DFT results

compound; symmetry; system; method; remark; mean distance from P to 2 P neighbours (for the defect's P with the shorter distance to its nearest P, 64-site cell, one k-point) [Å]; mean distance from P to 3 P neighbours (for the defect's P with the longer distance to its nearest P, 64-site cell, one k-point) [Å]
zinc-blende InP; F-43m; P on In's site next to P on In's site, charge 0, C1 symmetry; HSE06 at r2SCAN's lattice; further local modes may be missing; 2.210; 2.278